WNiIrCo (space group Ama2, #40); AM05 (remark: doubtful: it includes the strain energy of another functional's geometry); mixing enthalpy with respect to Ama2 WIr2Co and Ama2 WNi2Co 21.36 meV per atom